Simulation summary

crystal  system  method  remark  Rice-Wang change in the work of separation per antisite atom (negative if embrittling) (antisite atom at its most stable site on either fracture surface) [eV]
Al on the Sc sublattice at the Σ5 (310)[001] symmetric tilt GB of Cu3Au-type Al₃Sc  antisite areal density 1/1.06 nm⁻²  RPBE  not checked against measurements  -0.52